We ran RPBE on the (311) surface plane of Pd7Fe2 (C2/m, no. 12) and found that its adsorption energy of O by RPBE is 0.36 eV.